Computed values

Compound  Symmetry  Case  Method  Cell parameter a [Å]  Cell parameter along the b axis [Å]  c [Å]  ρ_calc [g/cm^3]  Average nearest-neighbor distance [Å]  Minimum first-shell distance around Sn [Å]
triclinic AsGePSnZn  P1, No. 1  under biaxial strain of +1% in the (001) plane  DFT (r2SCAN)  3.990  4.858  6.241  5.403  2.459  2.584